DFT results

When one impact of a neutral 25 eV Ar atom on initially bare TiN(100), after adding 8.4 O per nm² (incident along the normal, aimed at a point 0.1 Å from the highest Ti atom, on a line that passes 0.10 Å from Ti at the top and 1.90 Å from O 0.2 Å above the top, slab at 0 K) is calculated with r2SCAN molecular dynamics (remark: one trajectory, not a mean), the final kinetic energy of the remaining atoms after 285 fs is 7.05 eV, the final ΔE_pot (t = 285 fs) is 7.38 eV and the energy lost to the surrounding solid (modeled as damping) by the end of the simulation at 285 fs is 7.92 eV.